{"compound": "MnAu2Ga", "space_group": "Fm-3m", "system": "fixed MnCu2Ga cell", "method": "DFT (r2SCAN)", "remark": "without LO-TO splitting", "highest optical phonon frequency at Γ [1/cm]": 278}
{"compound": "YAu2Si2", "space_group": "I4/mmm", "method": "GAM", "mean atomic volume [Å³ per atom]": 18.0}
{"compound": "LaRh2In2B", "space_group": "P4/mmm", "method": "DFT (r2SCAN)", "mean density of states in a window of roughly ±0.2 eV centred on E_F [states/eV per atom]": 0.836}
{"compound": "LiH", "space_group": "R3m", "system": "-4.5% biaxial strain in the (0001) plane", "method": "TPSSh", "computed E_g^dir [eV]": 4.379, "total energy per atom referenced to zero strain [meV/atom]": 19.51, "average in-plane normal stress (+ tensile, − compressive) [GPa]": -7.129}
{"compound": "ordered Cd0.4Hg0.4Zn0.2Se", "space_group": "R3m", "system": "-1.2% equibiaxial strain in (10-10)", "method": "DFT (r2SCAN)", "remark": "without LO-TO splitting", "highest optical phonon frequency at Γ [1/cm]": 223}
{"compound": "SrPdSn2Si", "space_group": "I4mm", "method": "DFT (r2SCAN)", "remark": "without LO-TO splitting", "highest optical phonon frequency at Γ [1/cm]": 319}
{"compound": "Ag3TaS3Se", "space_group": "R3m", "method": "DFT (LDA)", "mean atomic volume [Å³ per atom]": 25.6}
{"compound": "Sr3ZnIn2", "space_group": "P4/mmm", "method": "rev-vdW-DF2", "remark": "doubtful: it includes the strain energy of another functional's geometry", "formation energy [eV atom⁻¹]": -0.39}
{"compound": "ScRhNiCd", "space_group": "F-43m", "method": "vdW-DF-cx", "mean density of states in a window of roughly ±0.2 eV centred on E_F [states/eV per atom]": 0.589, "mean Fermi speed [10⁵ m/s]": 3.569}
{"compound": "L12 PtCu3", "system": "+2.4% biaxial strain in (001), no Poisson relaxation", "method": "hybrid DFT (HSE06)", "computed band gap [eV]": 0.00, "experimental value": "unstrained PtCu3 (ordered L1_2, Pm-3m): band gap 0 eV (metallic, no gap)"}
{"compound": "ordered Mg0.4Cd0.4Hg0.2S", "space_group": "Imm2", "method": "hybrid DFT (HSE06)", "computed band gap [eV]": 2.52}
{"compound": "BaZnInSn", "space_group": "R3m", "method": "DFT (r2SCAN)", "mean density of states in a window of roughly ±0.2 eV centred on E_F [states/eV per atom]": 0.434, "mean Fermi speed [10⁵ m/s]": 5.424, "intraband plasma frequency ω_p (isotropic average) [eV]": 3.500, "ħω_p,ab [eV]": 3.682, "free-carrier plasma energy in the c direction [eV]": 3.103, "(ρλ)_avg over directions [10⁻¹⁶ Ω m²]": 25.32}
{"compound": "Ba2LaTaO6", "space_group": "R-3", "method": "hybrid DFT (HSE06)", "computed band gap [eV]": 5.15}
{"compound": "Zr3NbN4", "space_group": "Pm-3m", "method": "hybrid DFT (HSE06)", "mean density of states in a window of roughly ±0.2 eV centred on E_F [states/eV per atom]": 0.313}
{"compound": "Ga5P2AsBi2", "space_group": "C2", "method": "DFT (LDA)", "formation energy [eV atom⁻¹]": -0.19}
{"compound": "ordered CdS0.25Se0.5Te0.25", "space_group": "R3m", "method": "SOGGA11", "mean atomic volume [Å³ per atom]": 23.6}
{"compound": "InBAl3N5", "space_group": "R3m", "method": "DFT (LDA)", "remark": "doubtful: it includes the strain energy of another functional's geometry", "formation energy [eV atom⁻¹]": -1.07}
{"compound": "TiWAl", "space_group": "P6_3/mmc", "method": "HISS", "mean density of states in a window of roughly ±0.2 eV centred on E_F [states/eV per atom]": 0.350}
{"compound": "Zn3InAlS6", "space_group": "R3", "method": "r2SCAN+D4", "orientationally averaged effective hole mass (harmonic average) [m0]": 0.721}
{"compound": "SnSi4GeC4", "space_group": "Cm", "method": "hybrid DFT (HSE06)", "mean density of states in a window of roughly ±0.2 eV centred on E_F [states/eV per atom]": 0.071}
{"compound": "Ti5WAu2", "space_group": "P-4m2", "method": "mBEEF", "formation energy [eV atom⁻¹]": -0.39}
{"compound": "ScAlIn", "space_group": "F-43m", "method": "DFT-PBEsol", "computed band gap [eV]": 0.00}
{"compound": "MgAuIn", "space_group": "F-43m", "method": "DFT-PBEsol", "mean density of states in a window of roughly ±0.2 eV centred on E_F [states/eV per atom]": 0.390, "mean Fermi speed [10⁵ m/s]": 10.80, "polycrystalline shear modulus in the Voigt-Reuss-Hill approximation [GPa]": 21.97, "Hill-averaged Young's modulus [GPa]": 59.94, "single-crystal elastic constant C11 [GPa]": 101.0, "single-crystal elastic constant C12 [GPa]": 59.86}
{"compound": "Co4PdPt3", "space_group": "I4/mmm", "method": "DFT (r2SCAN)", "remark": "without LO-TO splitting", "highest optical phonon frequency at Γ [1/cm]": 246}
{"compound": "ordered Mg0.5Cd0.5S0.5Se0.5", "space_group": "P3m1", "system": "+1% equibiaxial strain in (0001)", "method": "DFT (r2SCAN)", "low-frequency dielectric constant": 8.0}
{"compound": "ordered Mg0.4Cd0.4Hg0.2Te", "space_group": "Imm2", "method": "DFT-PBEsol", "mean atomic volume [Å³ per atom]": 33.9}
{"compound": "ZrNb2Mo3", "space_group": "P4/mmm", "method": "PET-OMAD-S (machine-learned potential)", "formation energy [eV atom⁻¹]": -0.05}
{"compound": "La2BCl", "space_group": "R-3m", "method": "LAK", "mean atomic volume [Å³ per atom]": 27.1}
{"compound": "WPt2", "space_group": "Immm", "method": "DFT-PBEsol", "mean atomic volume [Å³ per atom]": 15.0}
{"compound": "CsSrInI6", "space_group": "P312", "method": "DFT (r2SCAN)", "lattice parameter along the a axis [angstrom]": 8.098, "unit cell dimension c [angstrom]": 8.456, "ρ_calc [g cm⁻³]": 3.793, "mean nearest-neighbor separation [angstrom]": 3.090}
{"compound": "ordered PbS1.5Se0.25Te0.25", "space_group": "R3m", "method": "DFT (r2SCAN)", "mean atomic volume [Å³ per atom]": 30.2}
{"compound": "ordered Mg0.8Zn0.2S0.8Te0.2", "space_group": "I-4", "method": "DFT-PBEsol", "formation energy [eV atom⁻¹]": -1.15}